a-ScAlLaOx (Sc:Al:La = 46:33:21) was studied in r2SCAN+rVV10 (remark: a learned potential made the glass), where its harmonic heat capacity (500 K) equals 0.667 J/(g K) and its harmonic heat capacity (600 K) equals 0.691 J/(g K).